Calculated properties

When PtB (I4/mmm, no. 139) is calculated with DFT-PBEsol, the lowest zone-centre optic mode frequency (negative when imaginary) is 115.9 cm-1, the ab-plane electron-phonon resistivity at 300 K is 7.278 micro-ohm cm, the phonon-limited resistivity along the c axis at 300 K is 17.85 micro-ohm cm, the λ$_{e}$-ph is 0.108 and the electron mean free path (EMFP) at 300 K is 40.27 nm.